DFT results

compound	case	functional	remark	result
amorphous SiO₂ functionalized with Si-CH₃ at 4.1 groups per nm²	etch step (*O)2Si(CH3)2 + HF(g) → (*O)SiF(CH3)2 + *OH (HF breaking the Si-O back bond), Si site with initial bond lengths Si-O 1.64, 1.65 Å and Si-C 1.84, 1.85 Å, breaking the 1.65 Å bond, 1.45 nm² cell	RPBE//r2SCAN+rVV10	r2SCAN+rVV10 missed its lab check on barriers; may include the release of crowding strain; one patch of a glass that a learned potential made; one site of one small amorphous model	activation energy from the adsorbed state 1.49 eV; E(TS) − E(separated reactants) 1.31 eV; E_a (reverse) 1.54 eV
the reaction Al(C2H5)3* + NiCl2* → Al(C2H5)3Cl* + NiCl* on Al/Ni-terminated NiAl(110)	-	optB88-vdW//rev-vdW-DF2	this method puts whole depositions too far uphill	ΔE_r (each adsorbed species calculated separately) 0.18 eV